Ruddlesden-Popper Sr4Ti3O10 with 4 Sr replaced by Ba per 2 formula units, lowest arrangement found, stress-free, space group Fmm2, the ideal Ruddlesden-Popper cell's axes a ≤ b | r²SCAN+rVV10 (remark: not checked against measurements; functionals disagree on whether it's polar; includes local shifts around the defects) | mean polar displacement of Ti along a: 0.049 Å | mean polar displacement of Ti along b: 0.049 Å | mean polar displacement of Ti along c: 0.000 Å
16-formula-unit anatase TiO2 cell containing 1 substitutional B_Ti and 1 interstitial H_i, relaxed to zero stress, lowest-energy configuration sampled, SG P1, axes as in ideal anatase, a ≤ b | r²SCAN+rVV10 (remark: not checked against measurements; includes local shifts around the defects) | mean polar displacement of Ti along a: 0.008 Å | mean polar displacement of Ti along b: 0.010 Å | mean polar displacement of Ti along c: 0.005 Å | ionic polarization from formal charges: 12.6 μC/cm²
perovskite (BaTiO3)_8 cell with La occupying 1 and Li occupying 1 of the Ba positions, lowest-energy config. found, stress = 0, SG P4mm, pseudocubic a ≤ b ≤ c | PBEsol (remark: not checked against measurements; includes local shifts around the defects) | mean polar displacement of Ti along a: 0.000 Å | mean polar displacement of Ti along b: 0.000 Å | mean polar displacement of Ti along c: 0.177 Å